Simulation summary

## PuPtBaS₃ (space group #63)
r²SCAN results
enthalpy of formation: -1.75 eV atom⁻¹

## Ba₄AsPBr₂ (space group #10)
r2SCAN+rVV10 results
enthalpy of formation: -1.87 eV atom⁻¹

## Zn₅AuNi₂Mg₂ (space group #127)
r²SCAN results
enthalpy of formation: -0.21 eV atom⁻¹

## Al₂FeMn (space group #123)
r²SCAN results
enthalpy of formation: -0.30 eV atom⁻¹

## CuDy₃GeS₇ (space group #173)
r²SCAN results
enthalpy of formation: -1.68 eV atom⁻¹

## Sc₅As₄P (space group #87)
r²SCAN results
enthalpy of formation: -1.61 eV atom⁻¹

## Cr₂ThSi₂ (space group #139)
r²SCAN results
enthalpy of formation: -0.57 eV atom⁻¹

## Ba₂O₂H₂IBr (space group #156)
r²SCAN results
enthalpy of formation: -2.12 eV atom⁻¹

## AlSc₂YN (space group #123)
r²SCAN results
enthalpy of formation: -1.12 eV atom⁻¹

## PtTaTe₂ (space group #14)
r2SCAN+rVV10 results
enthalpy of formation: -0.40 eV atom⁻¹

## Hf2Zn2Al (space group Cmmm)
r²SCAN results
enthalpy of formation: -0.34 eV atom⁻¹

## WFe₃Sr₄O₁₂ (space group #123)
r2SCAN+U results
enthalpy of formation: -2.51 eV atom⁻¹

## MgIn3Sn3 (space group R-3)
r²SCAN results
enthalpy of formation: 0.07 eV atom⁻¹

## MnRu₂Si (space group #123)
r²SCAN results
enthalpy of formation: -0.53 eV atom⁻¹

## GaZn₂Ir₄Hf (space group #123)
r²SCAN results
enthalpy of formation: -0.62 eV atom⁻¹

## PdY₂Te (space group #63)
r2SCAN+rVV10 results
enthalpy of formation: -1.20 eV atom⁻¹

## Ag₂CO₂Br₂ (space group #12)
r2SCAN+rVV10 results
enthalpy of formation: -0.77 eV atom⁻¹

## Sn₂InSc (space group #123)
r²SCAN results
enthalpy of formation: -0.28 eV atom⁻¹

## GaPtNb (space group #216)
r²SCAN results
enthalpy of formation: -0.72 eV atom⁻¹

## MnRh2O6 (space group P42/mnm)
r2SCAN+U results
enthalpy of formation: -1.29 eV atom⁻¹

## Sc4Cr2Al3C3 (space group C2/c)
r²SCAN results
enthalpy of formation: -0.41 eV atom⁻¹

## Ga₄Pt₃ (space group #12)
r²SCAN results
enthalpy of formation: -0.58 eV atom⁻¹

## PdSr₂Na₃O₆ (space group #12)
r²SCAN results
enthalpy of formation: -1.73 eV atom⁻¹

## xonotlite (Ca₆Si₆O₁₉H₂) (space group #2)
r²SCAN results
enthalpy of formation: -3.07 eV atom⁻¹
experiment: Ca6Si6O19H2 (phase not stated): formation enthalpy = -10025 kJ/mol (298 K)